Calculated properties

Crystal; System; Method; Remark; Result
180-degree domain wall lying in (010) in ferroelectric Pca21 Zr0.750Ce0.250O2; opposite tetragonal pattern on the two sides, polar layers in registry, local Pbca structure, one random alloy configuration, 168-site supercell; r²SCAN+rVV10; not checked against measurements; "σ_DW 3 mJ/m²; mean barrier for the wall to move one step, held flat (with oxygen crossing the cation plane) 312 mJ/m²"
the 180° domain wall on (010) in polar orthorhombic (Pca21) HfO2; with the tetragonal pattern kept and the polar layers shifted by half a cell, at +2% biaxial strain across the polar axis; PBEsol; not checked against measurements; "σ_DW 276.2 mJ/m²; E_b for whole-wall migration by one step, oxygen staying within its cation tetrahedron 30.7 mJ/m²; cross-wall polarization change (O staying in its cation tetrahedron) 94.2 μC/cm²"
180-degree domain wall lying in (100) in ferroelectric Pca21 ZrO2; with the tetragonal pattern reversed and the polar layers in register, at -1% biaxial strain across the polar axis; r²SCAN+rVV10; not checked against measurements; "σ_DW 190 mJ/m²; barrier per unit wall area for the whole wall to advance one step, oxygen through the cation plane 30.0 mJ/m²; field that removes the barrier for the whole wall to move at 0 K (with oxygen crossing the cation plane) 3.2 MV/cm; polarisation change across the domain wall, with oxygen crossing the cation plane 130.8 μC/cm²; expansion perpendicular to the domain wall -5 pm"
180° domain boundary on (10-10) in wurtzite BN; zigzag polarity-inversion boundary (IDB*), -4% strain along both axes perpendicular to the polar axis; r²SCAN; not checked against measurements; "σ_DW 955.1 mJ/m²; polarisation change across the domain wall 455.0 μC/cm²"
the 180° domain wall on (100) in polar orthorhombic (Pca21) Hf0.5Zr0.5O2; with the tetragonal pattern reversed and the polar layers in register, cations ordered in planes that alternate along c; HSE06 on r²SCAN+rVV10 geometries; not checked against measurements; "σ_DW 304.5 mJ/m²; barrier per unit wall area for the whole wall to advance one step, oxygen through the cation plane 33.8 mJ/m²"
180° domain boundary on (10-10) in wurtzite Al0.917Ga0.083N; zigzag inversion domain boundary (IDB*), single random configuration of 216 sites; r²SCAN on r²SCAN+rVV10 geometries; not checked against measurements; "σ_DW 251 mJ/m²; mean areal energy barrier for flat-wall motion over one step 556 mJ/m²"
180° domain boundary on (10-10) in wurtzite Zn0.917Mg0.083O; zigzag inversion domain boundary (IDB*), single random configuration of 216 sites; r²SCAN+rVV10; not checked against measurements; "σ_DW 182 mJ/m²; mean areal energy barrier for flat-wall motion over one step 237 mJ/m²"
180° domain boundary on (10-10) in wurtzite Al0.667Sc0.167Ga0.167N; zigzag inversion domain boundary (IDB*), single random configuration of 216 sites; PBEsol on r²SCAN+rVV10 geometries; not checked against measurements; "σ_DW 203 mJ/m²; mean areal energy barrier for flat-wall motion over one step 413 mJ/m²"
180° domain boundary on (31-40) in wurtzite GaP; IDB* model, kink interval 3½ cells, step mechanism: kink motion, biaxial strain (in the plane perpendicular to the polarization axis): -3%; r²SCAN+rVV10; not checked against measurements; "σ_DW 360.3 mJ/m²; energy barrier for domain-wall motion by one step, per unit area 168.6 mJ/m²; E_c for barrierless motion of the whole domain wall (0 K) 40 MV/cm; polarisation change across the domain wall 201.4 μC/cm²"
the 180° domain wall on (110) in tetragonal PbTiO3; at +1% biaxial strain across the polar axis; HSE06 on r²SCAN+rVV10 geometries; not checked against measurements; σ_DW 172.8 mJ/m²
the 180° domain wall on (11-20) in wurtzite MgSe; the armchair inversion boundary, at +3% biaxial strain across the polar axis; PBEsol; not checked against measurements; "σ_DW 62 mJ/m²; energy barrier for domain-wall motion by one step, per unit area 57.3 mJ/m²; polarisation change across the domain wall 87.7 μC/cm²"
180° domain boundary on (10-10) in wurtzite InN; zigzag polarity-inversion boundary (IDB*), -2% strain along both axes perpendicular to the polar axis; r²SCAN+rVV10; "not checked against measurements; one structure has almost no gap"; "σ_DW 252.4 mJ/m²; energy barrier for domain-wall motion by one step, per unit area 458.4 mJ/m²"
180° domain boundary on (10-10) in wurtzite LiI; IDB* in the zigzag configuration; r²SCAN; not checked against measurements; "σ_DW 23 mJ/m²; energy barrier for domain-wall motion by one step, per unit area 55.5 mJ/m²; polarisation change across the domain wall 43.9 μC/cm²"
the 180° domain wall on (11-20) in R3c LiTaO3; the Y wall, at +2% biaxial strain across the polar axis; LDA on r²SCAN+rVV10 geometries; not checked against measurements; "σ_DW 53.5 mJ/m²; energy barrier for domain-wall motion by one step, per unit area 17.1 mJ/m²"
the 180° domain wall on (10-10) in wurtzite Al0.917Yb0.083N; the zigzag inversion boundary IDB*, one random arrangement of 216 sites; HSE06 on r²SCAN+rVV10 geometries; not checked against measurements; "σ_DW 190 mJ/m²; mean areal energy barrier for flat-wall motion over one step 524 mJ/m²"
180° domain boundary on (31-40) in wurtzite ZnS; IDB* model, kink interval 3½ cells, step mechanism: kink motion, biaxial strain (in the plane perpendicular to the polarization axis): +2%; LDA on r²SCAN+rVV10 geometries; not checked against measurements; "σ_DW 168.5 mJ/m²; energy barrier for domain-wall motion by one step, per unit area 62.7 mJ/m²"
180° domain boundary on (31-40) in wurtzite AlN; IDB* model, kink interval 3½ cells, step mechanism: kink motion, biaxial strain (in the plane perpendicular to the polarization axis): +1%; r²SCAN; not checked against measurements; "σ_DW 259.1 mJ/m²; energy barrier for domain-wall motion by one step, per unit area 133.9 mJ/m²; polarisation change across the domain wall 260.1 μC/cm²"
the 180° domain wall on (21-30) in wurtzite CdSe; an IDB* with a kink every 2½ cells, whose step moves those kinks, at -3% biaxial strain across the polar axis; r²SCAN; not checked against measurements; "σ_DW 134.9 mJ/m²; energy barrier for domain-wall motion by one step, per unit area 77.5 mJ/m²; polarisation change across the domain wall 106.9 μC/cm²"
the 180° domain wall on (10-10) in wurtzite GaN; the zigzag inversion boundary IDB*, at +4% biaxial strain across the polar axis; r²SCAN; not checked against measurements; "σ_DW 253.5 mJ/m²; energy barrier for domain-wall motion by one step, per unit area 417.1 mJ/m²; polarisation change across the domain wall 240.2 μC/cm²"
180° domain boundary on (10-10) in wurtzite Ga0.917Y0.083N; zigzag inversion domain boundary (IDB*), single random configuration of 216 sites; HSE06 on r²SCAN+rVV10 geometries; not checked against measurements; "σ_DW 234 mJ/m²; mean areal energy barrier for flat-wall motion over one step 521 mJ/m²"
180° domain boundary on (11-20) in wurtzite ZnO; {11-20} inversion domain boundary, biaxially strained by -2% in the plane normal to [0001]; r²SCAN; not checked against measurements; "σ_DW 220.3 mJ/m²; energy barrier for domain-wall motion by one step, per unit area 171.8 mJ/m²; polarisation change across the domain wall 186.8 μC/cm²"
180° domain boundary on (10-10) in wurtzite Al0.583Mg0.278Ta0.139N; zigzag inversion domain boundary (IDB*), single random configuration of 216 sites; r²SCAN on r²SCAN+rVV10 geometries; "not checked against measurements; the walls aren't all flat"; "σ_DW 175 mJ/m²; mean areal energy barrier for flat-wall motion over one step 272 mJ/m²"
180° (100) domain wall of tetragonal PbTi0.500Zr0.500O3; 1 random config., N_sites = 180; HSE06 on r²SCAN+rVV10 geometries; "not checked against measurements; the walls aren't all flat"; σ_DW 133 mJ/m²
180-degree domain wall lying in (010) in ferroelectric Pca21 Hf0.875Ti0.125O2; opposite tetragonal pattern on the two sides, polar layers in registry, local Pbca structure, one random alloy configuration, 168-site supercell; PBEsol on r²SCAN+rVV10 geometries; not checked against measurements; "σ_DW -16 mJ/m²; mean barrier for the wall to move one step, held flat (with oxygen crossing the cation plane) 215 mJ/m²"
180° domain boundary on (11-20) in wurtzite Al0.833Y0.167N; armchair inversion domain boundary, single random configuration of 240 sites; LDA on r²SCAN+rVV10 geometries; not checked against measurements; "σ_DW 246 mJ/m²; mean areal energy barrier for flat-wall motion over one step 231 mJ/m²"
180-degree domain wall lying in (010) in ferroelectric Pca21 Hf0.125Zr0.875O2; opposite tetragonal pattern on the two sides, polar layers in registry, local Pbca structure, one random alloy configuration, 168-site supercell; HSE06 on r²SCAN+rVV10 geometries; not checked against measurements; "σ_DW 8 mJ/m²; mean barrier for the wall to move one step, held flat (with oxygen staying in its cation tetrahedron) 478 mJ/m²"
180° domain wall on (11-20) in R3c LiNb0.864Ta0.136O3; the Y wall, one random arrangement of 220 sites; PBEsol on r²SCAN+rVV10 geometries; not checked against measurements; "σ_DW 131 mJ/m²; mean areal energy barrier for flat-wall motion over one step 30 mJ/m²"
180° domain boundary on (11-20) in wurtzite Zn0.750Cd0.250O; armchair inversion domain boundary, single random configuration of 240 sites; r²SCAN on r²SCAN+rVV10 geometries; not checked against measurements; "σ_DW 172 mJ/m²; mean areal energy barrier for flat-wall motion over one step 118 mJ/m²"
180° domain boundary on (21-30) in wurtzite Al0.583Ga0.417N; IDB* inversion domain boundary, kinks every 2½ unit cells, wall step by motion of these kinks, one realization of random disorder on 216 sites; r²SCAN+rVV10; not checked against measurements; σ_DW 342 mJ/m²
the 180° domain wall on (31-40) in wurtzite MgS; an IDB* with a kink every 3½ cells, whose step moves those kinks, at -3% biaxial strain across the polar axis; LDA on r²SCAN+rVV10 geometries; not checked against measurements; "σ_DW 127.3 mJ/m²; energy barrier for domain-wall motion by one step, per unit area 69.1 mJ/m²"
180° (110) domain wall of tetragonal KNbO3; biaxially strained by -2% in the plane perpendicular to the polarization; r²SCAN+rVV10; not checked against measurements; "σ_DW 30.3 mJ/m²; polarisation change across the domain wall 105.1 μC/cm²; expansion perpendicular to the domain wall 1 pm; largest Bloch-like polar displacement in the wall 0.000 Å"
180° domain boundary on (21-30) in wurtzite CuBr; IDB* model, kink interval 2½ cells, step mechanism: kink motion, biaxial strain (in the plane perpendicular to the polarization axis): +3%; r²SCAN+rVV10; not checked against measurements; "σ_DW 18 mJ/m²; energy barrier for domain-wall motion by one step, per unit area 28.7 mJ/m²; E_c for barrierless motion of the whole domain wall (0 K) 23 MV/cm; polarisation change across the domain wall 53.6 μC/cm²"